ZrNbN2 [P4/mmm, #123] by DFT (PBE) -> near-Fermi-level density of states (DOS, window half-width ≈ 0.2 eV) 0.464 states/eV per atom, average Fermi velocity 7.906 10⁵ m/s, Voigt–Reuss–Hill shear modulus 141.7 GPa, E_VRH 363.0 GPa, second-order elastic constant C11 442.5 GPa, second-order elastic constant C12 258.4 GPa
delta-NbNi3, +2.4% (010) biaxial strain, out-of-plane dimension fixed by revTPSS -> near-Fermi-level density of states (DOS, window half-width ≈ 0.2 eV) 0.674 states/eV per atom
Ta4VC5 [C2/m, #12], pressure: 6 GPa by r2SCAN meta-GGA -> near-Fermi-level density of states (DOS, window half-width ≈ 0.2 eV) 0.327 states/eV per atom
Hf2Nb3N5 [P-6m2, #187] by DFT (PBE) -> near-Fermi-level density of states (DOS, window half-width ≈ 0.2 eV) 0.343 states/eV per atom
IrPtSi2 [Pmn2_1, #31], same cell size and shape as IrNiSi2 by SCAN -> near-Fermi-level density of states (DOS, window half-width ≈ 0.2 eV) 0.117 states/eV per atom
L12 PtFe3 [Pm-3m] by DFT (PBE) -> near-Fermi-level density of states (DOS, window half-width ≈ 0.2 eV) 1.120 states/eV per atom, average Fermi velocity 3.084 10⁵ m/s, spin polarisation of the electronic states near the Fermi level -62.64 %, maximum local spin moment 2.727 μB; vs measured: ordered moment = 2.7 μB (ordered fcc, for Fe)
Pt2CuAl6 [P-3m1, #164], pressure: 2 GPa by DFT-LDA -> near-Fermi-level density of states (DOS, window half-width ≈ 0.2 eV) 0.337 states/eV per atom
PtNiGeSi [Pm, #6], (100) in-plane biaxial strain of +2% by DFT (PBEsol) -> near-Fermi-level density of states (DOS, window half-width ≈ 0.2 eV) 0.282 states/eV per atom, average in-plane stress (σxx + σyy)/2 (tensile > 0) 4.513 GPa